Computed values

Crystal  Space group  System  Method  Remark  Result
Y2Rh3Sn5  Cmc21  r2SCAN structure, axes a < c < b  r2SCAN + Boltzmann transport with a constant mean free path  this method missed its lab check; so anisotropic that a polycrystal's value can lie far from the mean  295 K ordinary Hall coeff. (low field, B along a, − for electrons, + for holes) 10.9 ×10⁻¹⁰ m³/C; ordinary RH at 295 K (H ∥ b, low-field limit, negative if electron-like) 4.23 ×10⁻¹⁰ m³/C; low-field ordinary RH (295 K, H ∥ c) 3.67 ×10⁻¹⁰ m³/C; direction-averaged initial slope dρ_H/dB of the ordinary Hall resistivity at 295 K (negative if electron-like) 6.26 ×10⁻¹⁰ m³/C
orthorhombic Ge2Li7  Cmmm  r2SCAN structure, axes c < a < b  PBEsol + Boltzmann transport with a constant mean free path  the same calculation in r2SCAN missed its lab check; so anisotropic that a polycrystal's value can lie far from the mean  295 K ordinary Hall coeff. (low field, B along a, − for electrons, + for holes) -8.96 ×10⁻¹⁰ m³/C; ordinary RH at 295 K (H ∥ b, low-field limit, negative if electron-like) -9.57 ×10⁻¹⁰ m³/C; low-field ordinary RH (295 K, H ∥ c) 4.74 ×10⁻¹⁰ m³/C; direction-averaged initial slope dρ_H/dB of the ordinary Hall resistivity at 295 K (negative if electron-like) -4.60 ×10⁻¹⁰ m³/C
LiBi  P4/mmm  -  RPBE + Boltzmann transport with electron-phonon scattering  the same calculation in r2SCAN missed its lab check on Hall coefficients for a constant mean free path; so anisotropic that a polycrystal's value can lie far from the mean  295 K ordinary Hall coeff. (low field, B along a, − for electrons, + for holes) 1.67 ×10⁻¹⁰ m³/C; low-field ordinary RH (295 K, H ∥ c) 0.538 ×10⁻¹⁰ m³/C; direction-averaged initial slope dρ_H/dB of the ordinary Hall resistivity at 295 K (negative if electron-like) 1.29 ×10⁻¹⁰ m³/C; lattice-scattering-limited Hall mobility at 295 K based on averages over directions 10 cm²/Vs
tetragonal Cu4RbSe3  P4/mmm  r2SCAN structure  r2SCAN + SOC + Boltzmann transport with a constant relaxation time  the same calculation in r2SCAN missed its lab check on Hall coefficients for a constant mean free path; so anisotropic that a polycrystal's value can lie far from the mean  295 K ordinary Hall coeff. (low field, B along a, − for electrons, + for holes) 11.5 ×10⁻¹⁰ m³/C; low-field ordinary RH (295 K, H ∥ c) 3.51 ×10⁻¹⁰ m³/C; direction-averaged initial slope dρ_H/dB of the ordinary Hall resistivity at 295 K (negative if electron-like) 8.85 ×10⁻¹⁰ m³/C
tetragonal CdZr  P4/nmm  -  PBEsol + Boltzmann transport with electron-phonon scattering  the same calculation in r2SCAN missed its lab check on Hall coefficients for a constant mean free path  295 K ordinary Hall coeff. (low field, B along a, − for electrons, + for holes) 5.63 ×10⁻¹⁰ m³/C; low-field ordinary RH (295 K, H ∥ c) 0.985 ×10⁻¹⁰ m³/C; direction-averaged initial slope dρ_H/dB of the ordinary Hall resistivity at 295 K (negative if electron-like) 4.08 ×10⁻¹⁰ m³/C; lattice-scattering-limited Hall mobility at 295 K based on averages over directions 16 cm²/Vs
LuAlB4  Pbam  r2SCAN structure, axes c < a < b  PBEsol + Boltzmann transport with a constant mean free path  the same calculation in r2SCAN missed its lab check; the mean Hall coefficient's sign depends on the scattering that is assumed; so anisotropic that a polycrystal's value can lie far from the mean  295 K ordinary Hall coeff. (low field, B along a, − for electrons, + for holes) 5.38 ×10⁻¹⁰ m³/C; ordinary RH at 295 K (H ∥ b, low-field limit, negative if electron-like) -1.45 ×10⁻¹⁰ m³/C; low-field ordinary RH (295 K, H ∥ c) -4.63 ×10⁻¹⁰ m³/C; direction-averaged initial slope dρ_H/dB of the ordinary Hall resistivity at 295 K (negative if electron-like) -0.233 ×10⁻¹⁰ m³/C
Lu4NiGa12  Im-3m  r2SCAN structure  LAK + Boltzmann transport with a constant mean free path  the same calculation in r2SCAN missed its lab check; the mean Hall coefficient's sign depends on the scattering that is assumed  initial slope dρ_H/dB of the ordinary Hall resistivity at 295 K (negative if electron-like) -7.70 ×10⁻¹⁰ m³/C
orthorhombic Li7Sn2  Cmmm  r2SCAN structure, axes c < a < b  LAK + Boltzmann transport with a constant mean free path  the same calculation in r2SCAN missed its lab check; a component's sign depends on the scattering that is assumed; so anisotropic that a polycrystal's value can lie far from the mean  295 K ordinary Hall coeff. (low field, B along a, − for electrons, + for holes) 0.223 ×10⁻¹⁰ m³/C; ordinary RH at 295 K (H ∥ b, low-field limit, negative if electron-like) -4.23 ×10⁻¹⁰ m³/C; low-field ordinary RH (295 K, H ∥ c) -8.07 ×10⁻¹⁰ m³/C; direction-averaged initial slope dρ_H/dB of the ordinary Hall resistivity at 295 K (negative if electron-like) -4.02 ×10⁻¹⁰ m³/C
cubic AgTe3  Im-3m  r2SCAN structure  LAK + Boltzmann transport with a constant mean free path  the same calculation in r2SCAN missed its lab check; without dispersion, so weakly bound layers or chains may lie too far apart; the lattice has imaginary phonons at 295 K in one or more functionals  initial slope dρ_H/dB of the ordinary Hall resistivity at 295 K (negative if electron-like) -1.34 ×10⁻¹⁰ m³/C
L12 Pt3Sn  -  r2SCAN structure  r2SCAN + Boltzmann transport with a constant mean free path  this method missed its lab check; the lattice has imaginary phonons at 295 K in one or more functionals; the mean Hall coefficient's sign depends on the scattering that is assumed; the bands' parts of the mean Hall coefficient nearly cancel, so unequal scattering could change even its sign  initial slope dρ_H/dB of the ordinary Hall resistivity at 295 K (negative if electron-like) 2.97 ×10⁻¹⁰ m³/C
RbIn4  I4/mmm  r2SCAN structure  r2SCAN + Boltzmann transport with a constant mean free path  this method missed its lab check; a component's sign depends on the scattering that is assumed; the bands' parts of the mean Hall coefficient nearly cancel, so unequal scattering could change even its sign; so anisotropic that a polycrystal's value can lie far from the mean  295 K ordinary Hall coeff. (low field, B along a, − for electrons, + for holes) 1.99 ×10⁻¹⁰ m³/C; low-field ordinary RH (295 K, H ∥ c) 3.12 ×10⁻¹⁰ m³/C; direction-averaged initial slope dρ_H/dB of the ordinary Hall resistivity at 295 K (negative if electron-like) 2.36 ×10⁻¹⁰ m³/C
trigonal OTi6  P-31c  r2SCAN structure  PBEsol + Boltzmann transport with a constant mean free path  the same calculation in r2SCAN missed its lab check  295 K ordinary Hall coeff. (low field, B along a, − for electrons, + for holes) 6.88 ×10⁻¹⁰ m³/C; low-field ordinary RH (295 K, H ∥ c) -4.59 ×10⁻¹⁰ m³/C; direction-averaged initial slope dρ_H/dB of the ordinary Hall resistivity at 295 K (negative if electron-like) 3.05 ×10⁻¹⁰ m³/C
cubic O6RbTe2  Fd-3m  r2SCAN structure  HSE06 + Boltzmann transport with a constant mean free path  the same calculation in r2SCAN missed its lab check; its Fermi surface is small, so slight doping could change this greatly; the mean Hall coefficient's sign depends on the scattering that is assumed  initial slope dρ_H/dB of the ordinary Hall resistivity at 295 K (negative if electron-like) 50.4 ×10⁻¹⁰ m³/C
orthorhombic Hf3Ni2Si3  Cmcm  r2SCAN structure, axes a < b < c  HSE06 + Boltzmann transport with a constant relaxation time  the same calculation in r2SCAN missed its lab check on Hall coefficients for a constant mean free path  295 K ordinary Hall coeff. (low field, B along a, − for electrons, + for holes) -1.86 ×10⁻¹⁰ m³/C; ordinary RH at 295 K (H ∥ b, low-field limit, negative if electron-like) 1.11 ×10⁻¹⁰ m³/C; low-field ordinary RH (295 K, H ∥ c) 8.24 ×10⁻¹⁰ m³/C; direction-averaged initial slope dρ_H/dB of the ordinary Hall resistivity at 295 K (negative if electron-like) 2.50 ×10⁻¹⁰ m³/C
V2H  I41/amd  r2SCAN structure  r2SCAN + Boltzmann transport with a constant relaxation time  this method missed its lab check on Hall coefficients for a constant mean free path  295 K ordinary Hall coeff. (low field, B along a, − for electrons, + for holes) 1.78 ×10⁻¹⁰ m³/C; low-field ordinary RH (295 K, H ∥ c) 1.02 ×10⁻¹⁰ m³/C; direction-averaged initial slope dρ_H/dB of the ordinary Hall resistivity at 295 K (negative if electron-like) 1.53 ×10⁻¹⁰ m³/C
cubic AlAu2Zr3  Fd-3m  r2SCAN structure  PBEsol + Boltzmann transport with a constant relaxation time  the same calculation in r2SCAN missed its lab check on Hall coefficients for a constant mean free path  initial slope dρ_H/dB of the ordinary Hall resistivity at 295 K (negative if electron-like) 12.7 ×10⁻¹⁰ m³/C
orthorhombic trinickel boride  Pnma  r2SCAN structure, axes c < a < b  LAK + Boltzmann transport with a constant mean free path  the same calculation in r2SCAN missed its lab check; a component's sign depends on the scattering that is assumed  295 K ordinary Hall coeff. (low field, B along a, − for electrons, + for holes) 0.200 ×10⁻¹⁰ m³/C; ordinary RH at 295 K (H ∥ b, low-field limit, negative if electron-like) -0.029 ×10⁻¹⁰ m³/C; low-field ordinary RH (295 K, H ∥ c) -2.29 ×10⁻¹⁰ m³/C; direction-averaged initial slope dρ_H/dB of the ordinary Hall resistivity at 295 K (negative if electron-like) -0.706 ×10⁻¹⁰ m³/C
orthorhombic CGeV3  Cmcm  r2SCAN structure, axes a < c < b  HSE06 + Boltzmann transport with a constant relaxation time  the same calculation in r2SCAN missed its lab check on Hall coefficients for a constant mean free path; so anisotropic that a polycrystal's value can lie far from the mean  295 K ordinary Hall coeff. (low field, B along a, − for electrons, + for holes) -1.28 ×10⁻¹⁰ m³/C; ordinary RH at 295 K (H ∥ b, low-field limit, negative if electron-like) -0.088 ×10⁻¹⁰ m³/C; low-field ordinary RH (295 K, H ∥ c) -9.04 ×10⁻¹⁰ m³/C; direction-averaged initial slope dρ_H/dB of the ordinary Hall resistivity at 295 K (negative if electron-like) -3.47 ×10⁻¹⁰ m³/C
orthorhombic PdSn4  Ccce  r2SCAN structure, axes c < a < b  HSE06 + Boltzmann transport with a constant relaxation time  the same calculation in r2SCAN missed its lab check on Hall coefficients for a constant mean free path; the mean Hall coefficient's sign depends on the scattering that is assumed  295 K ordinary Hall coeff. (low field, B along a, − for electrons, + for holes) 1.83 ×10⁻¹⁰ m³/C; ordinary RH at 295 K (H ∥ b, low-field limit, negative if electron-like) 1.46 ×10⁻¹⁰ m³/C; low-field ordinary RH (295 K, H ∥ c) 1.70 ×10⁻¹⁰ m³/C; direction-averaged initial slope dρ_H/dB of the ordinary Hall resistivity at 295 K (negative if electron-like) 1.66 ×10⁻¹⁰ m³/C
monoclinic GaLaNi  P21/c  r2SCAN structure, axes a < b < c  PBEsol + Boltzmann transport with a constant mean free path  the same calculation in r2SCAN missed its lab check  direction-averaged initial slope dρ_H/dB of the ordinary Hall resistivity at 295 K (negative if electron-like) 0.021 ×10⁻¹⁰ m³/C
La2BiN  P4/nmm  r2SCAN structure  r2SCAN + SOC + Boltzmann transport with a constant mean free path  the same calculation in r2SCAN missed its lab check; without dispersion, so weakly bound layers or chains may lie too far apart; its Fermi surface is small, so slight doping could change this greatly; it has a gap, or nearly one, in some functional, so may be no metal  295 K ordinary Hall coeff. (low field, B along a, − for electrons, + for holes) 44.8 ×10⁻¹⁰ m³/C; low-field ordinary RH (295 K, H ∥ c) -22.2 ×10⁻¹⁰ m³/C; direction-averaged initial slope dρ_H/dB of the ordinary Hall resistivity at 295 K (negative if electron-like) 22.4 ×10⁻¹⁰ m³/C
hexagonal HfLa3Sb5  P63/mcm  r2SCAN structure  PBEsol + Boltzmann transport with a constant relaxation time  the same calculation in r2SCAN missed its lab check on Hall coefficients for a constant mean free path; without dispersion, so weakly bound layers or chains may lie too far apart; may not be converged; so anisotropic that a polycrystal's value can lie far from the mean  295 K ordinary Hall coeff. (low field, B along a, − for electrons, + for holes) 10.3 ×10⁻¹⁰ m³/C; low-field ordinary RH (295 K, H ∥ c) -8.85 ×10⁻¹⁰ m³/C; direction-averaged initial slope dρ_H/dB of the ordinary Hall resistivity at 295 K (negative if electron-like) 3.88 ×10⁻¹⁰ m³/C
orthorhombic Au2Sr  Imma  r2SCAN structure, axes a < b < c  HSE06 + Boltzmann transport with a constant mean free path  the same calculation in r2SCAN missed its lab check  295 K ordinary Hall coeff. (low field, B along a, − for electrons, + for holes) -3.74 ×10⁻¹⁰ m³/C; ordinary RH at 295 K (H ∥ b, low-field limit, negative if electron-like) -1.96 ×10⁻¹⁰ m³/C; low-field ordinary RH (295 K, H ∥ c) -3.62 ×10⁻¹⁰ m³/C; direction-averaged initial slope dρ_H/dB of the ordinary Hall resistivity at 295 K (negative if electron-like) -3.10 ×10⁻¹⁰ m³/C
niobium  -  r2SCAN structure  r2SCAN + SOC + Boltzmann transport with a constant mean free path  the same calculation in r2SCAN missed its lab check  initial slope dρ_H/dB of the ordinary Hall resistivity at 295 K (negative if electron-like) 0.950 ×10⁻¹⁰ m³/C
tetragonal Al2Pd5Y  I4/mmm  r2SCAN structure  r2SCAN + Boltzmann transport with a constant relaxation time  this method missed its lab check on Hall coefficients for a constant mean free path; the mean Hall coefficient's sign depends on the scattering that is assumed; so anisotropic that a polycrystal's value can lie far from the mean  295 K ordinary Hall coeff. (low field, B along a, − for electrons, + for holes) -5.59 ×10⁻¹⁰ m³/C; low-field ordinary RH (295 K, H ∥ c) 0.786 ×10⁻¹⁰ m³/C; direction-averaged initial slope dρ_H/dB of the ordinary Hall resistivity at 295 K (negative if electron-like) -3.47 ×10⁻¹⁰ m³/C
orthorhombic In2IrSr  Cmcm  r2SCAN structure, axes a < c < b  LAK + Boltzmann transport with a constant mean free path  the same calculation in r2SCAN missed its lab check; the mean Hall coefficient's sign depends on the scattering that is assumed; so anisotropic that a polycrystal's value can lie far from the mean  295 K ordinary Hall coeff. (low field, B along a, − for electrons, + for holes) -4.75 ×10⁻¹⁰ m³/C; ordinary RH at 295 K (H ∥ b, low-field limit, negative if electron-like) 0.622 ×10⁻¹⁰ m³/C; low-field ordinary RH (295 K, H ∥ c) 2.33 ×10⁻¹⁰ m³/C; direction-averaged initial slope dρ_H/dB of the ordinary Hall resistivity at 295 K (negative if electron-like) -0.598 ×10⁻¹⁰ m³/C
ScRh3  Pm-3m  r2SCAN structure  r2SCAN + Boltzmann transport with a constant mean free path  this method missed its lab check; the mean Hall coefficient's sign depends on the scattering that is assumed; the bands' parts of the mean Hall coefficient nearly cancel, so unequal scattering could change even its sign  initial slope dρ_H/dB of the ordinary Hall resistivity at 295 K (negative if electron-like) -0.196 ×10⁻¹⁰ m³/C
Lu4B3C4  P-1  r2SCAN structure, axes a < b < c  r2SCAN + Boltzmann transport with a constant mean free path  this method missed its lab check; the mean Hall coefficient's sign depends on the scattering that is assumed; the bands' parts of the mean Hall coefficient nearly cancel, so unequal scattering could change even its sign; so anisotropic that a polycrystal's value can lie far from the mean  direction-averaged initial slope dρ_H/dB of the ordinary Hall resistivity at 295 K (negative if electron-like) 0.375 ×10⁻¹⁰ m³/C
tetragonal Ga6La  P4/nbm  r2SCAN structure  r2SCAN + SOC + Boltzmann transport with a constant mean free path  the same calculation in r2SCAN missed its lab check; so anisotropic that a polycrystal's value can lie far from the mean  295 K ordinary Hall coeff. (low field, B along a, − for electrons, + for holes) -10.8 ×10⁻¹⁰ m³/C; low-field ordinary RH (295 K, H ∥ c) -5.12 ×10⁻¹⁰ m³/C; direction-averaged initial slope dρ_H/dB of the ordinary Hall resistivity at 295 K (negative if electron-like) -8.93 ×10⁻¹⁰ m³/C
orthorhombic PdSiTi  Pnma  r2SCAN structure, axes b < a < c  HSE06 + Boltzmann transport with a constant relaxation time  the same calculation in r2SCAN missed its lab check on Hall coefficients for a constant mean free path; a component's sign depends on the scattering that is assumed  295 K ordinary Hall coeff. (low field, B along a, − for electrons, + for holes) 3.52 ×10⁻¹⁰ m³/C; ordinary RH at 295 K (H ∥ b, low-field limit, negative if electron-like) 69.5 ×10⁻¹⁰ m³/C; low-field ordinary RH (295 K, H ∥ c) -29.4 ×10⁻¹⁰ m³/C; direction-averaged initial slope dρ_H/dB of the ordinary Hall resistivity at 295 K (negative if electron-like) 14.5 ×10⁻¹⁰ m³/C
hexagonal B3ClLa2  P-6m2  r2SCAN structure  r2SCAN + Boltzmann transport with a constant mean free path  this method missed its lab check; the mean Hall coefficient's sign depends on the scattering that is assumed; the bands' parts of the mean Hall coefficient nearly cancel, so unequal scattering could change even its sign  295 K ordinary Hall coeff. (low field, B along a, − for electrons, + for holes) -2.40 ×10⁻¹⁰ m³/C; low-field ordinary RH (295 K, H ∥ c) -5.97 ×10⁻¹⁰ m³/C; direction-averaged initial slope dρ_H/dB of the ordinary Hall resistivity at 295 K (negative if electron-like) -3.59 ×10⁻¹⁰ m³/C
tetragonal Au2InY2  P4/mbm  r2SCAN structure  HSE06 + Boltzmann transport with a constant relaxation time  the same calculation in r2SCAN missed its lab check on Hall coefficients for a constant mean free path; the mean Hall coefficient's sign depends on the scattering that is assumed; so anisotropic that a polycrystal's value can lie far from the mean  295 K ordinary Hall coeff. (low field, B along a, − for electrons, + for holes) -1.04 ×10⁻¹⁰ m³/C; low-field ordinary RH (295 K, H ∥ c) -3.77 ×10⁻¹⁰ m³/C; direction-averaged initial slope dρ_H/dB of the ordinary Hall resistivity at 295 K (negative if electron-like) -1.95 ×10⁻¹⁰ m³/C